## the gas-phase ion-pair formation e⁻ + AlMe(iBu) → Al(iBu)⁺ + CH3⁻ + e⁻
r2SCAN-D4//ωB97X-D3(BJ) results
remark: not checked against measurements
Eth (thermochemical, 0 K): 9.16 eV

## the gas-phase dissociative electron attachment e⁻ + TiF4(OH2) → TiF3(OH2) + F⁻
ωB97M-V//ωB97X-D3(BJ) results
remark: not checked against measurements
Eth (thermochemical, 0 K): 1.98 eV

## gas-phase dissociative ionization e⁻ + SnMe3(OSiMe3) → SnMe2(OSiMe3) + CH3⁺ + 2 e⁻
B2GP-PLYP-D3(BJ)//ωB97X-D3(BJ) results
remark: not checked against measurements
Eth (thermochemical, 0 K): 12.68 eV

## ion-pair production in the gas phase (e + AlHCl₂ → AlHCl⁺ + Cl⁻ + e)
ωB97M-V//ωB97X-D3(BJ) results
remark: not checked against measurements
Eth (thermochemical, 0 K): 8.85 eV

## the gas-phase ion-pair formation e⁻ + RhH(CO)4 → RhH(CO)3⁻ + CO⁺ + e⁻
PBE0-D3(BJ)//ωB97X-D3(BJ) results
remark: not checked against measurements
Eth (thermochemical, 0 K): 13.58 eV

## the gas-phase ion-pair formation e⁻ + TiCpMe → TiMe⁺ + Cp⁻ + e⁻
B2GP-PLYP-D3(BJ)//ωB97X-D3(BJ) results
remark: not checked against measurements
Eth (thermochemical, 0 K): 8.93 eV

## the gas-phase dissociative ionization e⁻ + HfCl(NMe2)3 → HfCl(NMe2)2⁺ + NMe2 + 2 e⁻
PBE0-D3(BJ)//ωB97X-D3(BJ) results
remark: not checked against measurements
Eth (thermochemical, 0 K): 10.01 eV

## dissociative electron attachment to gas-phase SiCl₃(NSi₂H₆) yielding Cl⁻ and SiCl₂(NSi₂H₆)
B2GP-PLYP-D3(BJ)//ωB97X-D3(BJ) results
remark: not checked against measurements
Eth (thermochemical, 0 K): 1.21 eV

## the gas-phase dissociative ionization e⁻ + Rh(thd)(CO) → Rh(CO) + thd⁺ (rearranged) + 2 e⁻, thd: 2,2,6,6-tetramethyl-3,5-heptanedionato
PBE0-D3(BJ)//ωB97X-D3(BJ) results
remark: not checked against measurements
Eth (thermochemical, 0 K): 9.62 eV

## the gas-phase dissociative electron attachment e⁻ + AlMe(dmae) → Al(dmae) + CH3⁻, dmae: 2-dimethylaminoethoxo
ωB97M-V//ωB97X-D3(BJ) results
remark: not checked against measurements
Eth (thermochemical, 0 K): 1.62 eV

## dissociative ionization of gaseous SiH₂FI into SiH₂F + I⁺ + 2 e⁻ by electron impact
r2SCAN-D4//ωB97X-D3(BJ) results
remark: not checked against measurements
Eth (thermochemical, 0 K): 13.59 eV

## PH₂PH⁺ + H + 2e⁻ channel in electron ionization of gaseous P₂H₄, parent molecule: diphosphane
PBE0-D3(BJ)//ωB97X-D3(BJ) results
remark: not checked against measurements
Eth (thermochemical, 0 K): 11.22 eV